Simulation summary

We ran r2SCAN+rVV10 on the etch step (*Si)(*SiH)2SiF + F(g) → (*SiH)2SiF2 + *Si• (F• breaking the Si-Si back bond) on hydrogen-terminated silicon (110) with one Si-H bond per top-layer atom (1.25 nm² cell) and found that its shift in the cell's outward dipole moment in the adsorbed-product state, referenced to the surface before the step is -0.13 e Å. We ran r2SCAN+rVV10 on the etch step (*O)3SiCl + HF(g) + NH3(g) → (*O)2SiClF + *OH + NH3(g) (HF breaking the Si-O back bond, with NH3 as the proton's relay) on α-cristobalite SiO2(101) with a surface chlorine density of 4.9 nm⁻² (1.63 nm² cell) and found that its Δμ⊥ per cell (outward positive, post-step minus pre-step surface, any gas product gone) is 0.04 e Å. We ran r2SCAN+rVV10 on the etch step (*Ge)2(*SiH)Ge• + SF4(g) → (*Ge)2(*SiH)GeF + SF3(g) (the dangling bond taking F from SF4) on dimerized Si0.5Ge0.5(100)-(2×1) with all dimer atoms singly capped by hydrogen (1.22 nm² cell) (remark: a structure isn't fully relaxed; one random arrangement of the alloy) and found that its Δμ⊥ per cell (outward positive, post-step minus pre-step surface, any gas product gone) is -0.21 e Å.